- Bi2STeI2 (No. 6), isolated sheet, 3 layers: GW (G0W0@PBEsol) calculated VBM–CBM gap 1.5 eV